aqueous [Ga(C2H6O7P2)(OH)(H2O)3] complex, octahedral, singlet, ligand bound by 2 phosphoryl O, protonated at alcohol O and phosphoryl O ×2; ligand, in any protonation state: 1-hydroxyethane-1,1-diphosphonate by B3LYP-D4/C-PCM with 12 explicit outer waters => mean gallium–phosphoryl oxygen bond length 1.984 angstrom, d_avg(Ga–OH) 1.938 angstrom, average Ga–OH₂ bond length 2.034 angstrom, number of hydrogen bonds donated to outer-sphere water molecules 6, number of HOH···solute hydrogen bonds from the outer waters 7
[Ga(H2PO4)(H2O)5]²⁺(aq), octahedral, singlet, ligand bound by 1 phosphoryl O, protonated at phosphoryl O ×2; ligand, in any protonation state: phosphate by B3LYP-D4/C-PCM with 12 explicit outer waters => mean gallium–phosphoryl oxygen bond length 1.938 angstrom, average Ga–OH₂ bond length 2.007 angstrom, number of hydrogen bonds donated to outer-sphere water molecules 10, number of HOH···solute hydrogen bonds from the outer waters 2